Crystal	Case	Method	Remark	Closest Ir-N contact distance between the two sides of the interface [Å]	Closest Ir-Ti contact distance between the two sides of the interface [Å]
coincidence interface of Ir(111) with Ti-terminated TiN(111)	coincidence-site match of 16:13 surface cells, θ = 13.9°, TiN strain 0.8%, 0.8%	r²SCAN	an idealized interface	3.36	2.41